DFT results

Task: estimate the PBEsol+DMFT result for NbRh2Cu (Fm-3m).
Answer: largest lasting moment of a d shell in the paramagnet 0.068 μB, largest instantaneous moment of a d shell 1.691 μB and mass enhancement of the quasiparticles 1.114

Task: estimate the PBEsol+DMFT result for Sr2Cu3O5 (Cmmm, no. 65).
Answer: largest lasting moment of a d shell in the paramagnet 0.344 μB, largest instantaneous moment of a d shell 0.907 μB and mass enhancement of the quasiparticles 3.127

Q: What does PBEsol+DMFT give for PdAg2I6 (P-31m)?
A: The largest lasting moment of a d shell in the paramagnet is 0.038 μB, the largest instantaneous moment of a d shell is 0.778 μB and the mass enhancement of the quasiparticles is 1.011.

Q: What does PBEsol+DMFT give for Ni2In3 (P-3m1, no. 164) (+1.6% uniaxial strain along [11-20])?
A: The largest lasting moment of a d shell in the paramagnet is 0.035 μB, the largest instantaneous moment of a d shell is 0.955 μB and the mass enhancement of the quasiparticles is 1.218.

Q: What does PBEsol+DMFT give for monoclinic NiP2 (C2/c) (-1.5% biaxial strain in the (010) plane)?
A: The largest lasting moment of a d shell in the paramagnet is 0.018 μB and the largest instantaneous moment of a d shell is 0.949 μB.

Q: What does PBEsol+DMFT give for cobalt aluminide (P213, no. 198)?
A: The largest lasting moment of a d shell in the paramagnet is 0.212 μB and the largest instantaneous moment of a d shell is 1.350 μB.

Q: What does PBEsol+DMFT give for MoAlSb (I4mm)?
A: The largest lasting moment of a d shell in the paramagnet is 0.053 μB, the largest instantaneous moment of a d shell is 1.711 μB and the mass enhancement of the quasiparticles is 1.082.

Q: What does PBEsol+DMFT give for Ni4SiGe (Imma, no. 74)?
A: The largest lasting moment of a d shell in the paramagnet is 0.016 μB, the largest instantaneous moment of a d shell is 0.985 μB and the mass enhancement of the quasiparticles is 1.205.

Task: estimate the PBEsol+DMFT result for HgNi (Pm-3m) (on the lattice of AuNi).
Answer: largest lasting moment of a d shell in the paramagnet 0.065 μB, largest instantaneous moment of a d shell 0.899 μB and mass enhancement of the quasiparticles 1.379

Q: What does PBEsol+DMFT give for P-Ti3AlC (+1.2% biaxial strain in the (001) plane)?
A: The largest lasting moment of a d shell in the paramagnet is 0.136 μB, the largest instantaneous moment of a d shell is 1.604 μB and the mass enhancement of the quasiparticles is 1.190.

Task: estimate the PBEsol+DMFT result for ScCo2ZnGe2 (P-3m1).
Answer: largest lasting moment of a d shell in the paramagnet 0.157 μB, largest instantaneous moment of a d shell 1.366 μB and mass enhancement of the quasiparticles 1.291

Q: What does PBEsol+DMFT give for MnInSi (Pmmm)?
A: The largest lasting moment of a d shell in the paramagnet is 1.311 μB, the largest instantaneous moment of a d shell is 2.296 μB and the mass enhancement of the quasiparticles is 2.865.

Q: What does PBEsol+DMFT give for MnRuPtAl (F-43m, no. 216)?
A: The largest lasting moment of a d shell in the paramagnet is 3.675 μB and the largest instantaneous moment of a d shell is 3.820 μB.

Q: What does PBEsol+DMFT give for Rh2PtCoAl4 (R-3m)?
A: The largest lasting moment of a d shell in the paramagnet is 0.629 μB, the largest instantaneous moment of a d shell is 1.422 μB and the mass enhancement of the quasiparticles is 1.685.

Task: estimate the PBEsol+DMFT result for Ti4InC2As (P-6m2, no. 187).
Answer: largest lasting moment of a d shell in the paramagnet 0.069 μB, largest instantaneous moment of a d shell 1.562 μB and mass enhancement of the quasiparticles 1.104

Q: What does PBEsol+DMFT give for Ag2CdVTe4 (I-42m) (-1.5% uniaxial strain along [001], other dimensions held)?
A: The largest lasting moment of a d shell in the paramagnet is 1.437 μB, the largest instantaneous moment of a d shell is 2.245 μB and the mass enhancement of the quasiparticles is 2.477.